Calculated properties

We ran r2SCAN on a neutral Mn vacancy defect (Vac$_{\mathrm{Mn}}$) in Cs$_{2}$NaMnH$_{6}$ [P-3m1] (60-atom supercell) and found that its total spin magnetic moment of the cell is 13 μ_B and its max. atomic spin moment m$_{s}$ is 2.583 μ_B. We ran optPBE-vdW on a neutral Te vacancy defect (Vac$_{\mathrm{Te}}$) in a sheet of Cr$_{2}$PdTe$_{6}$ (36-atom supercell) (remark: doubtful: the moment doesn't fit the electron count, so bands are partly filled on this k-mesh) and found that its total spin magnetic moment of the cell is 20.6 μ_B and its max. atomic spin moment m$_{s}$ is 2.903 μ_B. We ran LDA on Cs replacing Ba (Cs$_{\mathrm{Ba}}$) in orthorhombic barium metatitanate (site fraction 1/8) (remark: doubtful) and found that its total spin magnetic moment of the cell is 0.332 μ_B and its max. atomic spin moment m$_{s}$ is 0.021 μ_B. We ran PBEsol on neutral Se on the Au site (Se$_{\mathrm{Au}}$) in Cs$_{5}$AuO$_{2}$Se [P4/mmm] (36-atom supercell) and found that its total spin magnetic moment of the cell is 1 μ_B and its max. atomic spin moment m$_{s}$ is 0.174 μ_B.